Simulation summary

Crystal  Case  Theory  Remark  Result
a 4-atom W cluster on bare monoclinic WO3(001)  lowest heaped or upright form  r²SCAN+rVV10  an atom lies within the surface  minimum intra-cluster W-W bond length 2.39 Å; shortest interatomic distance to O in the surface 1.84 Å; Bader charge transfer from the cluster to the support (positive when the cluster loses electrons) 3.41 e; μ<sub>spin</sub>(cluster), Hirshfeld 0.1 μ_B; cluster–support adhesion energy, E<sub>adh</sub> (gas-phase cluster fixed in the adsorbed geometry as reference, positive for binding) 11.91 eV
2-atom tungsten nucleus on the clean InP(110) surface  lowest form found, including any reaction with the surface  r²SCAN+rVV10  an atom lies within the surface; the lowest form lies wholly beneath the top layer; it reacts with the surface, and a lower structure may well be missing  minimum intra-cluster W-W bond length 2.44 Å; Bader charge transfer from the cluster to the support (positive when the cluster loses electrons) 1.66 e